First-principles data

- amorphous form of InGaZnO4, Zn atom (bonded to 4 O at 1.92 to 2.02 Å), quenched, defect-free, sample ID 8: r2SCAN (remark: such values missed their lab check; a learned potential made the glass) ⁶⁷Zn NMR quadrupolar coupling parameter C_Q 18.7 MHz, asymmetry parameter η of the electric field gradient tensor 0.49